- single gas-phase pair of neutral Sc and Fe atoms, lowest-energy electronic solution found, interaction potential in units of the bare nucleus–nucleus Coulomb energy: scalar-relativistic r2SCAN (remark: not checked against measurements) screening function φ(1.8 Å) -0.000507
- an isolated pair of neutral Br atoms, lowest electronic state found, the interaction energy over the bare nuclei's repulsion: scalar-relativistic r2SCAN (remark: not checked against measurements) screening function φ(0.7 Å) 0.0244, screening function φ(0.8 Å) 0.0167, screening function φ(0.9 Å) 0.0120, screening function φ(1 Å) 0.00872, screening function φ(1.1 Å) 0.00635, screening function φ(1.2 Å) 0.00456
- single gas-phase pair of neutral Rh and Hf atoms, lowest-energy electronic solution found, interaction potential in units of the bare nucleus–nucleus Coulomb energy: scalar-relativistic r2SCAN (remark: not checked against measurements; lacks spin-orbit coupling, which matters here) screening function φ(1.8 Å) -0.000120, screening function φ(2 Å) -0.000213
- single gas-phase pair of neutral F and K atoms, lowest-energy electronic solution found, interaction potential in units of the bare nucleus–nucleus Coulomb energy: scalar-relativistic r2SCAN (remark: not checked against measurements) screening function φ(0.4 Å) 0.132, screening function φ(0.45 Å) 0.112, screening function φ(0.5 Å) 0.0944, screening function φ(0.6 Å) 0.0629, screening function φ(0.7 Å) 0.0411, screening function φ(0.8 Å) 0.0272
- an isolated pair of neutral Lu and Hf atoms, lowest electronic state found, the interaction energy over the bare nuclei's repulsion: scalar-relativistic r2SCAN (remark: not checked against measurements; lacks spin-orbit coupling, which matters here) screening function φ(1.8 Å) 0.000128, screening function φ(2 Å) 3.51e-05, screening function φ(2.2 Å) -1.4e-05, screening function φ(2.4 Å) -4.19e-05
- an isolated pair of neutral V and Mn atoms, lowest electronic state found, the interaction energy over the bare nuclei's repulsion: scalar-relativistic r2SCAN (remark: not checked against measurements; r2SCAN's free V atom has a configuration that isn't the lowest in CCSD(T)) screening function φ(1.4 Å) 0.000153, screening function φ(1.5 Å) -0.000107, screening function φ(1.6 Å) -0.000235
- Hf–Hf pair (neutral atoms, isolated), lowest-energy electronic solution found, interaction potential in units of the bare nucleus–nucleus Coulomb energy: scalar-relativistic r2SCAN (remark: not checked against measurements) screening function φ(0.9 Å) 0.00518, screening function φ(1 Å) 0.00340
- Cd–Cd pair (neutral atoms, isolated), lowest-energy electronic solution found, interaction potential in units of the bare nucleus–nucleus Coulomb energy: scalar-relativistic r2SCAN (remark: not checked against measurements) screening function φ(0.8 Å) 0.0155, screening function φ(0.9 Å) 0.0110, screening function φ(1 Å) 0.00795, screening function φ(1.1 Å) 0.00576, screening function φ(1.2 Å) 0.00417, screening function φ(1.3 Å) 0.00299
- single gas-phase pair of neutral Mg and As atoms, lowest-energy electronic solution found, interaction potential in units of the bare nucleus–nucleus Coulomb energy: scalar-relativistic r2SCAN (remark: not checked against measurements) screening function φ(1.1 Å) 0.00843, screening function φ(1.2 Å) 0.00635, screening function φ(1.3 Å) 0.00483, screening function φ(1.4 Å) 0.00368, screening function φ(1.5 Å) 0.00278, screening function φ(1.6 Å) 0.00199
- single gas-phase pair of neutral Zr and Rh atoms, lowest-energy electronic solution found, interaction potential in units of the bare nucleus–nucleus Coulomb energy: scalar-relativistic r2SCAN (remark: not checked against measurements; r2SCAN's free Zr atom has a configuration that isn't the lowest in CCSD(T)) screening function φ(1 Å) 0.00700, screening function φ(1.1 Å) 0.00457, screening function φ(1.2 Å) 0.00294, screening function φ(1.3 Å) 0.00183, screening function φ(1.4 Å) 0.00106, screening function φ(1.5 Å) 0.000528
- single gas-phase pair of neutral I and Hf atoms, lowest-energy electronic solution found, interaction potential in units of the bare nucleus–nucleus Coulomb energy: scalar-relativistic r2SCAN (remark: not checked against measurements; lacks spin-orbit coupling, which matters here) screening function φ(1.1 Å) 0.00392, screening function φ(1.2 Å) 0.00285, screening function φ(1.3 Å) 0.00208, screening function φ(1.4 Å) 0.00152, screening function φ(1.5 Å) 0.00109, screening function φ(1.6 Å) 0.000775
- an isolated pair of neutral Al and Rh atoms, lowest electronic state found, the interaction energy over the bare nuclei's repulsion: scalar-relativistic r2SCAN (remark: not checked against measurements) screening function φ(1.1 Å) 0.00753, screening function φ(1.2 Å) 0.00492, screening function φ(1.3 Å) 0.00312, screening function φ(1.4 Å) 0.00187, screening function φ(1.5 Å) 0.000998, screening function φ(1.6 Å) 0.000382
- an isolated pair of neutral N and Ta atoms, lowest electronic state found, the interaction energy over the bare nuclei's repulsion: scalar-relativistic r2SCAN (remark: not checked against measurements; lacks spin-orbit coupling, which matters here) screening function φ(0.8 Å) 0.0143, screening function φ(0.9 Å) 0.00904, screening function φ(1 Å) 0.00546, screening function φ(1.1 Å) 0.00304, screening function φ(1.2 Å) 0.00138, screening function φ(1.3 Å) 0.000212
- single gas-phase pair of neutral Fe and Mo atoms, lowest-energy electronic solution found, interaction potential in units of the bare nucleus–nucleus Coulomb energy: scalar-relativistic r2SCAN (remark: not checked against measurements) screening function φ(1.2 Å) 0.00244, screening function φ(1.3 Å) 0.00141, screening function φ(1.4 Å) 0.000759, screening function φ(1.5 Å) 0.000359, screening function φ(1.6 Å) 0.000134, screening function φ(1.8 Å) -2.68e-05
- single gas-phase pair of neutral Ti and Cs atoms, lowest-energy electronic solution found, interaction potential in units of the bare nucleus–nucleus Coulomb energy: scalar-relativistic r2SCAN (remark: not checked against measurements; r2SCAN's free Ti atom has a configuration that isn't the lowest in CCSD(T)) screening function φ(1.6 Å) 0.00174, screening function φ(1.8 Å) 0.000904, screening function φ(2 Å) 0.000443, screening function φ(2.2 Å) 0.000201, screening function φ(2.4 Å) 7.48e-05, screening function φ(2.6 Å) 8.77e-07
- an isolated pair of neutral Hg and Pb atoms, lowest electronic state found, the interaction energy over the bare nuclei's repulsion: scalar-relativistic r2SCAN (remark: not checked against measurements) screening function φ(0.45 Å) 0.0403, screening function φ(0.5 Å) 0.0313, screening function φ(0.6 Å) 0.0200, screening function φ(0.7 Å) 0.0134, screening function φ(0.8 Å) 0.00907, screening function φ(0.9 Å) 0.00627